First-principles data

According to HSE06 with r2SCAN's spin-orbit shift, an In2Se3-oct/MoSe2 van der Waals heterostructure has a calculated band gap Eg of MoSe2 of 1.79 eV and a calculated band gap Eg of In2Se3-oct of 1.50 eV.
At the HSE06 with r2SCAN's spin-orbit shift level, a BN/HfSSe van der Waals heterostructure shows a calculated band gap Eg of HfSSe of 1.41 eV and a calculated band gap Eg of BN of 5.65 eV.